First-principles data

We ran PBEsol on the band of the rock of CH3 bonded to Si (the 3rd highest in wavenumber of 3 such; one mode per cell) at the reacting site after the step O-H* + SiMe3(NMe2) → O-SiMe3* + HNMe2 on α-quartz SiO₂(0001) (9.7 geminal silanols nm⁻²) (supercell cross-section 1.4 nm²) (remark: not checked against measurements; the product may have lower forms; rough, from few k-points) and found that its absolute IR intensity A per cell (E ∥ surface, both directions summed) is 110 km/mol.